rev-vdW-DF2 predicts that the band of the O-H stretch of weakly hydrogen-bonded OH bonded to In and Si (one mode per cell) at the reacting site after the step O-SiMe3* + InMe3 → O-InMe2* + SiMe4 (earlier: SiMe3(NMe2) binds at O-H and loses NMe2 as HNMe2) on alpha-cristobalite SiO2 (101) surface carrying 4.9 × 10¹⁴ single silanols/cm² (cell area 1.6 nm²) (remark: not checked against measurements; the product may have lower forms) has an infrared intensity (per cell, field normal to the surface) of 1.0 km/mol.
r2SCAN+rVV10 gives the band of the Ga-O stretch of OH bonded to Ga (one mode per cell) at the reacting site before the step O-SnMe3* + H2O → O-SnMe2(OH)* + CH4 (earlier: SnMe4 binds at O-H and loses Me as CH4) on amorphous InGaZnO4 with 6.9 OH/nm² (cell area 1.2 nm²) (remark: not checked against measurements; one small patch, and a learned potential made the glass) an infrared intensity (per cell, field normal to the surface) of 12 km/mol.
r2SCAN+rVV10 gives the band of the C-H stretch of CH bonded to two C and Mo (the higher in wavenumber of 2 such; 2 modes per cell) at the reacting site after the step aniline → NHPh* + H* (aniline dissociates at a bond to H) on clean Mo(110) (cell area 1.1 nm²) (remark: not checked against measurements; the product may have lower forms) an infrared intensity (per cell, field normal to the surface) of 0.3 km/mol.
DFT (PBEsol) gives the band of the rock of CH3 bonded to Si (mixed with the antisymmetric Si-C stretch of CH3 bonded to Si; the 3rd highest in wavenumber of 3 such; 3 modes per cell) at the reacting site after the step SiMe3Cl → SiMe3* + Cl* on bare monoclinic HfO2(-111) (1.3 nm² cell) (remark: not checked against measurements; the product may have lower forms; rough, from few k-points) an infrared intensity (per cell, summed over both in-plane directions) of 12 km/mol.
DFT (PBEsol) gives the band of the rock of NH2 bonded to Mo (one mode per cell) at the reacting site after the step N-MoF5* + NH3 → N-MoF4(NH2)* + HF (earlier: MoF6 binds at N-H and loses F as HF; one surface proton had also moved) on NH2/NH-terminated β-Si3N4(0001) (6.0 NH2 nm⁻², 6.0 NH nm⁻²) (cell area 1.5 nm²) (remark: not checked against measurements; the product may have lower forms; rough, from few k-points) an infrared intensity (per cell, summed over both in-plane directions) of 130 km/mol.
DFT (PBEsol) predicts that the band of the bend of GeH bonded to Ge and two Si (2 modes per cell) at the reacting site after the step SnH4(g) → SnH3* + H* (at the two atoms of one dimer (bare Ge and bare Ge)) on otherwise hydrogen-saturated 2×1 silicon (001) surface (cell area 2.4 nm²) (remark: not checked against measurements; the product may have lower forms) has an infrared intensity (per cell, field normal to the surface) of 0.6 km/mol.
DFT (PBEsol) gives the band of the antisymmetric N-C stretch of CH3 bonded to N (the highest in wavenumber of 3 such; one mode per cell) at the reacting site after the step Ti(NMe2)4 → Ti(NMe2)3* + NMe2* on clean Ir(111) (cell area 1.0 nm²) (remark: not checked against measurements; the product may have lower forms) an infrared intensity (per cell, field normal to the surface) of 4.7 km/mol.
rev-vdW-DF2 predicts that the band of the antisymmetric C-H stretch of CH3 bonded to Si (6 modes per cell) at the reacting site after the step SiMe3(NMe2) → SiMe3* + NMe2* on clean Rh(111) (cell area 1.0 nm²) (remark: not checked against measurements; the product may have lower forms) has an infrared intensity (per cell, field normal to the surface) of 20 km/mol.
DFT (PBEsol) predicts that the band of the antisymmetric C-H stretch of CH3 bonded to N (the lower in wavenumber of 2 such; 4 modes per cell) at the reacting site after the step Hf(NMe2)4 → Hf(NMe2)3* + NMe2* on clean Ru(0001) (cell area 1.0 nm²) (remark: not checked against measurements; the product may have lower forms) has an infrared intensity (per cell, field normal to the surface) of 55 km/mol.
r2SCAN+rVV10 predicts that the band of the antisymmetric N-C stretch of CH3 bonded to N (3 modes per cell) at the reacting site after the step O-H* + Hf(NMe2)4 → O-Hf(NMe2)3* + HNMe2 on Ge(100)-(2×1) with 0.5 ML OH and 0.5 ML H (one of each on every dimer, OH all on one side of the row) (cell area 1.3 nm²) (remark: not checked against measurements; the product may have lower forms) has an infrared intensity (per cell, field normal to the surface) of 65 km/mol.